Computed values

gaseous Ir(NH3)⁺ (triplet, cation of: ammineiridium) was studied in ωB97X-D3(BJ), where its Ir–N distance equals 2.054 angstrom.